With DFT-r2SCAN, we obtain for an O atom (bonded to 1 In, 1 Ga and 1 Zn; 3.20 Å from the defect) at interstitial H (charge +1; as a hydroxyl; nearest metals Zn at 2.7 Å, Zn at 2.7 Å, Zn at 2.7 Å, Zn at 3.5 Å and In at 3.8 Å) in a-InGaZnO4 at a low density of 5.24 g/cm³ (remark: such values missed their lab check; a learned potential made the glass) an electric quadrupole coupling constant C_Q of the O-17 nucleus of 5.44 MHz and a quadrupolar asymmetry of 0.22.